Computed values

r2SCAN+rVV10 run on ethanol adsorbed on clean Pd(111), associative (non-dissociative) adsorption at 0.95 nm⁻² finished: length of the shortest adsorbate-to-surface O-Pd bond = 2.30 Å, largest adsorption-induced change in C-O bond length = 0.022 Å, largest adsorption-induced change in C-H bond length = 0.014 Å